According to DFT (PBEsol), a neutral F vacancy (site 1 of 2) in Li2MgCoF6 [R3] (40-atom cell) has a total spin moment per cell of 11 μ_B and a largest atomic spin magnetic moment of 2.493 μ_B.
According to r2SCAN meta-GGA, copper replacing gold in Sc5Co2Au [Fmmm] (1 out of 4) has a ΔE_sub of 1.67 eV.
According to PET-OMAD-S (machine-learned potential), gallium replacing titanium in A15 Ti3Pt (1 out of 24) has a ΔE_sub of 0.00 eV.
At the r2SCAN meta-GGA level, a (10-10)-oriented BaTiV2O8 surface [P-3m1] (film 4.8 angstroms in thickness) shows an IP of 4.19 eV.
At the PET-MAD-S 1.6 (machine-learned potential) level, Hf6Ni2CO [C2/m] shows a volume of 15.7 A^3/atom.
According to HISS, a (010) film of BiSb3Te6 (about 8 Å thick, orientation given in the ordered crystal's axes, with sulfur in place of the outermost tellurium) has a calculated E_gap of 1.11 eV.
According to mBEEF, La4PdPt7Ag2Ga6 [I-42m] has a calculated E_gap of 0.00 eV.
According to DFT (PBEsol), HfTi3V2Si4Ge2 [Pmm2] (remark: doubtful: the cell and its end members may not have kept one structure) has a formation energy referenced to the Cmmm phases of Ti2VSi2Ge and Hf2VSi2Ge of 8.283 meV per atom.
According to DFT-LDA, a neutral native niobium interstitial in NbW3S7Te [P3m1] (vs. pure elements, 36 atoms/cell) (remark: doubtful: it includes the strain energy of another functional's geometry) has a ΔEf of 2.36 eV.
At the r2SCAN meta-GGA level, LaHfNbN3 [P21/m] shows a shortest interatomic distance of 2.148 angstrom.
According to SevenNet-l3i5 (machine-learned potential), YIn3Ir4O14 [R-3m] has an enthalpy of formation of -1.38 eV per atom.
At the HSE06 hybrid DFT level, ScNiAl [P-62m] (remark: doubtful: it includes the strain energy of another functional's geometry) shows an enthalpy of formation of -0.68 eV per atom.
At the r2SCAN meta-GGA level, Pb2Zr3O8 [C2/m] shows a hole effective mass (harmonic mean over directions) of 0.806 mₑ, an arithmetic mean of the Voigt and Reuss shear moduli of 34.05 GPa, a VRH Young's modulus of 87.96 GPa, a ν (Hill average) of 0.292, a longitudinal sound velocity vl (polycrystalline) of 4.222 km/s and an aggregate shear-wave velocity VS of 2.290 km/s.
According to vdW-DF3-opt1, IrPt3 [Pm-3m] has an electronic DOS in a window of about ±0.4 eV centered on the Fermi energy of 1.424 states/eV per atom.
According to AM05, VMoSi2Ge2 [Aem2] has a calculated E_gap of 0.00 eV.
At the optPBE-vdW level, CsCuS [Cmcm] (remark: doubtful: it includes the strain energy of another functional's geometry) shows an enthalpy of formation of -0.91 eV per atom.
According to DFT-LDA, Ba2CuO2ClBr [Fmm2] has an electronic DOS in a window of about ±0.4 eV centered on the Fermi energy of 0.219 states/eV per atom.
At the DFT (PBEsol) level, a neutral titanium monovacancy (12-fold site) in Ti2As [P31m] (54 atoms per supercell) shows an electronic DOS in a window of about ±0.4 eV centered on the Fermi energy of 0.780 states/eV per atom.
According to DFT-LDA, a neutral nickel antisite on the copper site (next to 8 Al, 3 Cu and 3 Ni) in CoNi2Cu3Al6 [Cmmm] (vs. pure elements, 24 atoms/cell) (remark: doubtful: it includes the strain energy of another functional's geometry) has a ΔEf of -0.87 eV.
According to r2SCAN meta-GGA, gold replacing rhodium in Ti2Rh [I4/mmm] (1 out of 9) has an electronic DOS in a window of about ±0.4 eV centered on the Fermi energy of 0.594 states/eV per atom.
At the DD-RSH-CAM level, Mg2TaN3 [C2/m] shows a calculated largest energy gap near the Fermi level of 2.450 eV and a calculated energy separation between the highest filled and lowest empty states of 2.450 eV.
According to DFT-LDA, the (010) surface of BaSr2FeO5 [Immm] (11.7 Å film) has a magnetic moment per atom of 0.44 μB per atom.
At the PBEsol+U level, iron replacing tin in Ag2CdSnSSe3 [Cm] (1 out of 4) (remark: doubtful: the moment doesn't fit the electron count, so bands are partly filled on this k-mesh) shows a total spin moment per cell of 4.139 μ_B and a largest atomic spin magnetic moment of 3.870 μ_B.
According to r2SCAN meta-GGA, a neutral sulfur monovacancy (next to 2 Al and 1 Ga) in a sheet of GaAlS3 (20 atoms per supercell) (remark: doubtful) has an IP of 6.18 eV.
According to HSE06 hybrid DFT, Sc3CoIn3Ge2 [P-62m] has a calculated E_gap of 0.00 eV.
At the MEAM (force field) level, the (100) surface of CrCo5 [C2/m] (14.7 Å film) shows an E_surf of 2.01 J m-2.
According to r2SCAN meta-GGA, a (11-20)-oriented IrRh2CoAl4 surface [R-3m] (film 10.4 angstroms in thickness) has a nearest-neighbor distance averaged over all atoms of 2.493 angstrom, a z_max − z_min of the slab's atomic positions of 8.538 angstrom and a shortest interatomic distance of 2.416 angstrom.
According to r2SCAN meta-GGA, indium replacing magnesium in Mg2MoPd9 [P4/mmm] (1 out of 8) has a cell length a of 3.908 angstrom, a c of 11.90 angstrom, an average distance from the dopant site to its 12 nearest neighbors of 2.818 angstrom and a relative change in volume per atom of 0.450 %.
At the HSE06 hybrid DFT level, lead replacing tin (site 3 of 8) in Sn8Ge7Si [P1] (1 out of 16) (remark: doubtful: it includes the strain energy of another functional's geometry) shows a ΔE_sub of 0.51 eV.
At the r2SCAN meta-GGA level, a (10-10)-oriented SiSn surface [P-3m1] (H-capped slab of thickness 7.3 Å) shows a surface energy γ relative to the bulk crystal and gas-phase H2 of 0.273 J m-2.
At the r²SCAN+rVV10 level, ruthenium replacing cobalt (next to 8 Si) in MoCo3Si5 [I-4m2] (1 out of 12) (remark: doubtful: it includes the strain energy of another functional's geometry) shows a ΔE_sub of 0.58 eV.
At the DFT (PBEsol) level, Y2PdGe [P21/m] shows a volume of 22.3 A^3/atom.